BaAg8As4 [I4/m] / DFT (r2SCAN) / electron occupation of the 4p subshell per arsenic atom 4.2 / band center ε_4p − EF of occupied As states -2.69 eV
LaPdAl [Pnma] / DFT (r2SCAN) / imaginary dielectric function ε2 (interband only) at 0.5 eV 49 / imaginary dielectric function ε2 (interband only) at 0.75 eV 46 / imaginary dielectric function ε2 (interband only) at 1 eV 41 / imaginary dielectric function ε2 (interband only) at 1.25 eV 38 / imaginary dielectric function ε2 (interband only) at 1.5 eV 33 / imaginary dielectric function ε2 (interband only) at 2 eV 19
monoclinic Bi₂InS₄F [#12] / r²SCAN with spin–orbit coupling / r2SCAN band gap with spin-orbit coupling 1.75 eV
ScNi4Sn6 [I-42m] / DFT (r2SCAN) / electron occupation of the 3d subshell per scandium atom 1.8 / band center ε_3d − EF of occupied Sc states -2.09 eV / electron occupation of the 3d subshell per nickel atom 9.0 / band center ε_3d − EF of occupied Ni states -2.44 eV / electron occupation of the 5s subshell per tin atom 1.5 / band center ε_5s − EF of occupied Sn states -7.94 eV